## the gas-phase ion-pair formation e⁻ + TaCl5(py) → TaCl4(py)⁺ + Cl⁻ + e⁻, py: pyridine
ωB97M-V//ωB97X-D3(BJ) results
remark: not checked against measurements
0 K thermochemical limit for the reaction: 6.59 eV

## WCl6 adsorbed on β-Si3N4(0001) with 6.0 NH2 and 6.0 NH per nm², coverage 0.67 per nm², intact
r²SCAN+rVV10 results
remark: the gap nearly closes, so it's sensitive to the cell and method
Bader net charge on the adsorbed molecule or its fragments: -0.43 e
adsorption-induced vacuum level shift: 1.52 eV
unsigned net spin moment of the adsorbate by Hirshfeld population analysis: 0.42 μB

## gaseous GaCl2(OtBu)⁺, doublet, cation of: (tert-butoxo)dichlorogallium
ωB97X-D3(BJ) results
zero-point energy correction: 3.456 eV

## gaseous [Zn(OEt)2]2
PBE0-D3(BJ) results
shortest Zn-O bond length (center to ligand): 1.790 Å
longest Zn–O coordination distance at the Zn center: 1.933 Å
intrinsic atomic orbital partial charge on the central zinc: 1.47 e
q(Zn) of the central atom from Bader analysis: 1.29 e
internuclear distance between the central atoms: 2.909 Å

## intermediate in the gas-phase exchange of ligands between ReCl₅ and AlH₃ to give ReHCl₄ and AlH₂Cl, triplet, with both the old and the new bonds, off the path
ωB97M-V//ωB97X-D3(BJ) results
remark: not checked against measurements; strong spin-orbit coupling is left out
ΔH_298 with respect to the isolated reactants: -153.2 kJ/mol

## polar orthorhombic (Pca21) ZrO2 with Ca on 3.12% of the cation sites and compensating vacancies on 1.56% of the O sites, (001) film at 0% biaxial strain, one quasi-random Zr31CaO63 cell, single domain, axis 1 the long one and 3 along the polarization as counted from fluorite
r²SCAN+rVV10 results
clamped-ion piezoelectric stress constant e33: 0.61 C/m2
piezoelectric tensor component e33, internal-displacement contribution: -2.10 C/m2
clamped-ion elastic stiffness constant c33: 415 GPa

## the reaction MoCl5* + B* → MoCl4* + BCl* on Mo(321)
optB88-vdW//rev-vdW-DF2 results
remark: this method puts whole depositions too far uphill
ΔrE for separately adsorbed species: -0.44 eV

## bare amorphous InGaZnO4, surface O atom (bonded to Ga, and to Ta of the adsorbate; 0.4 Å above the adsorbate-free surface's top heavy atom) beside intact adsorbed Ta(NMe2)5, coverage 0.86 per nm²
HSE06 ΔSCF on r²SCAN+rVV10 geometries results
remark: its lab check passed, but had no case like this; one small patch, and a learned potential made the glass; partly dissociated, with a bond stretched by over 18%; at best metastable, as a reacted form is lower; a bond of the surface opens
O 1s core-electron binding energy (CEBE) from the adsorbate-free substrate's vacuum level on a scale anchored to one measured line: 535.87 eV
O 1s binding energy shift relative to the substrate peak: -0.17 eV

## clean silicon (100) surface with buckled Si-Si dimers and p(2×2) periodicity, etch step (*Si)2(*SiF)SiF → (*Si)2SiF2 + *Si (F moving from its neighbour; once the site has reacted with 1 F2), 1.18 nm² cell
rev-vdW-DF2//r²SCAN+rVV10 results
remark: r2SCAN+rVV10 missed its lab check on barriers
reaction barrier: 1.76 eV
activation barrier in the reverse direction: 0.35 eV

## isolated slab with 5 metal-atom layers built from bulk P42/nmc Hf₀.₅Zr₀.₅O₂ in the (110) orientation, indexed on a 3.6 × 3.6 × 5.2 Å cell, Hf and Zr in alternate planes, bare
one-shot HSE06 on r²SCAN+rVV10 orbitals and geometries results
remark: not checked against measurements
parent-crystal ΔE vs. bulk monoclinic (P21/c): 125.9 meV per cation

## amorphous HfO2 with 6.7 OH per nm², inhibitor layer of isopropanol (bound by iPrOH + OH* → C3H7O* + H2O), 1.19 nm² cell
HSE06-D3(BJ)//r²SCAN+rVV10 results
remark: r2SCAN+rVV10 missed its lab check on layers' densities and losses; one patch of a glass that a learned potential made; the full layer is unfavourable at 200 °C and 100 Pa
differential reaction energy per molecule between coverages of 4.2 and 5 nm⁻²: 0.39 eV
differential reaction energy per molecule between coverages of 5 and 5.9 nm⁻²: 1.40 eV

## non-crystalline In–Ga–Zn oxide with [In]:[Ga]:[Zn] = 1:2:1, O atom (neighbours Ga at 1.77 Å (which has 4 O), Zn at 2.01 Å (5 O), In at 2.06 Å (6 O)), defect-free, quenched sample 4, 1 eV broadening, energy scale calibrated to ZnO's measured peak
LAK with a full core hole on r²SCAN geometries results
remark: not checked against measurements; a learned potential made the glass
O K-edge XAS peak cross-section (1st of 3 peaks): 0.98 Mb
X-ray absorption cross-section σ at the 2nd of 3 O K-edge peaks: 0.71 Mb
O K-edge XANES intensity at the top of peak 3 of 3 (as a cross section): 0.49 Mb

## amorphous Al₂O₃ surface bearing 7.2 OH groups per nm², reaction O-H* + Mo(NtBu)2(NMe2)2 → O-Mo(NtBu)2(NMe2)* + HNMe2 (Mo(NtBu)2(NMe2)2 = bis(tert-butylimido)bis(dimethylamido)molybdenum) at a full inhibitor layer of (dimethylamino)trimethylsilane (bound by SiMe3(NMe2) + H* → SiC3H9* + C2H7N; 2.7 per nm²), 1.11 nm² cell, gas at 10 Pa
transition-state theory on ωB97M-V//r²SCAN+rVV10 results
remark: not checked against measurements; crowded by its periodic images; one patch of a glass that a learned potential made; the slab has a lower form; with estimated vibrations
log10 k_fwd (k_fwd in s⁻¹, adsorbed reactant) at 250 °C: -17.2

## an isolated pair of neutral H and Ba atoms, lowest electronic state found
scalar-relativistic r²SCAN results
energy of the next electron configuration found above the lowest at 0.45 Å separation: 0.49 eV
energy of the next electron configuration found above the lowest at 0.5 Å separation: 0.54 eV
energy of the next electron configuration found above the lowest at 0.6 Å separation: 0.88 eV

## splitting of chemisorbed SiBrCl into adsorbed SiBr and a chlorine adatom on Si-terminated NbSi₂(10-12)
harmonic transition-state theory on RPBE//rev-vdW-DF2 results
log10(kf/s⁻¹) at 200 °C: 9.2
log10(kf/s⁻¹) at 300 °C: 9.7
log10(kf/s⁻¹) at 400 °C: 10.1
log10 of the reverse reaction rate per site in s⁻¹ at unit coverages and 300 °C: 2.9

## the gas-phase dissociative ionization e⁻ + RhF2Cl → RhFCl + F⁺ + 2 e⁻
r²SCAN-D4//ωB97X-D3(BJ) results
remark: not checked against measurements
0 K thermochemical limit for the reaction: 20.94 eV

## non-crystalline In–Ga–Zn oxide with [In]:[Ga]:[Zn] = 10:1:1, O atom (neighbours In at 2.06 Å (which has 5 O), In at 2.08 Å (4 O), In at 2.11 Å (5 O); 2.64 Å from the defect) at interstitial H (charge -1; as H on metal; nearest metals In at 1.9 Å, In at 2.2 Å, In at 2.6 Å, In at 3.2 Å and In at 3.3 Å)
LAK ΔSCF on r²SCAN geometries results
remark: not checked against measurements; a learned potential made the glass; usually not the lowest form at this charge; without the cell's charged background, about 0.2 eV higher per unit of positive charge
O 1s core-level shift (CLS) from the mean O binding energy in the pristine film: -0.38 eV

## tetragonal LiCu₂P₂ (I4/mmm), r2SCAN structure
r²SCAN results
specific Sharvin conductance, (001) plane: 0.431 ×10¹⁵ S/m²
specific Sharvin conductance, (100) plane: 0.410 ×10¹⁵ S/m²
specific Sharvin conductance, (110) plane: 0.447 ×10¹⁵ S/m²
specific Sharvin conductance, (101) plane: 0.428 ×10¹⁵ S/m²
specific Sharvin conductance, (111) plane: 0.441 ×10¹⁵ S/m²

## wurtzite Al0.75Sc0.25N with B on 8.33% of the cation sites, (0001) film at -3% biaxial strain, one quasi-random Al32Sc12B4N48 cell
r²SCAN+rVV10 results
remark: not checked against measurements
piezoelectrically stiffened longitudinal sound velocity along the c axis: 9.96 km/s

## (101)-oriented SiO₂ in the alpha-cristobalite phase with 4.9 surface F atoms per nm², etch step (*O)SiF3 + HF(g) + H2O(g) → *OH + H2O(g) + SiF4(g) (HF breaking the last Si-O back bond, with H2O as the proton's relay; once the site has reacted with 2 HF), 1.63 nm² cell
HSE06-D3(BJ)//r²SCAN+rVV10 with a ωB97M-V cluster correction results
remark: not checked against measurements
energy change on co-adsorbing the two unreacted molecules (negative means bound): -0.98 eV
overall reaction energy (isolated reactants to isolated products): -0.12 eV
reaction energy from separated reactants to adsorbed products: -0.99 eV
energy cost of releasing both volatile products from the surface into the gas phase: 0.88 eV

## reaction H₂* + Cl* → HCl* + H* on Co/Si-terminated CoSi(100)
rev-vdW-DF2 results
remark: not checked against measurements
ΔrE for separately adsorbed species: 1.14 eV

## formation of the MoCl⁺/F⁻ ion pair in electron collisions with free MoFCl molecules
ωB97M-V//ωB97X-D3(BJ) results
remark: not checked against measurements
0 K thermochemical limit for the reaction: 9.76 eV

## rutile TiO₂, (001) film at -0.5% biaxial strain, space group P42/mnm, the ideal rutile cell's axes a ≤ b
PBEsol on r²SCAN+rVV10 geometries results
remark: not checked against measurements
average a-axis dynamical effective charge of titanium: 6.35 e
average Z*bb(Ti): 6.35 e
average Born effective charge of Ti along the c axis: 7.62 e
average a-axis dynamical effective charge of oxygen: -3.17 e
average Z*bb(O): -3.17 e
average Born effective charge of O along the c axis: -3.81 e

## RP-structured Sr₄Ti₃O₁₀, stress-free, space group Cmce, the ideal Ruddlesden-Popper cell's axes a ≤ b, single domain at 0 K and fixed strain
LDA results
remark: the same calculation in r2SCAN+rVV10 missed its lab check; functionals disagree over twofold along one direction; the soft mode is very sensitive to the pseudopotentials
smallest principal component of the static permittivity tensor: 35.5
intermediate principal value of the static permittivity tensor: 200
max. principal static k-value: 209